Computed values

compound	space group	theory	S-wave velocity of the polycrystalline material [km/s]	Debye temperature (elastic) [K]
orthorhombic Ni5Ru3	No. 38	MACE-MPA-0 (machine-learned potential)	3.111	451.6